DFT results

Calculations on C15 ZrV₂ with WC yield a density of states within about 0.4 eV of the Fermi level of 1.958 states/eV per atom.
With Stillinger-Weber (force field), we obtain for Zn4Se2TeS (space group Pm) (1 + 1 superlattice) a volume of 23.6 Å³/atom.
With LDA, we obtain for InAlPAs (space group Pm) a mean electron effective mass of 0.11 m_e.
Calculations on Mg₂ZnCdO₄ (space group P4̄m2) ((1,1) superlattice) with MACE-MPA-0 (machine-learned potential) yield a volume of 13.3 Å³/atom.
Calculations on BiScO3 (space group R3c) with r²SCAN (remark: doubtful: it includes the strain energy of another functional's geometry) yield a formation energy of -2.58 eV/atom.
With HSE, we obtain for an atomically thin sheet of gallium selenide a calculated smallest direct gap of 3.070 eV.
With r²SCAN, we obtain for FeCoPt (space group I4mm) a calculated band gap of 0.00 eV.
With GGA-PBE, we obtain for ordered InI₀.₅Br₀.₅ (space group Amm2) ((1,1) superlattice) a hole mass (harmonic mean over directions) of 0.222 m_e.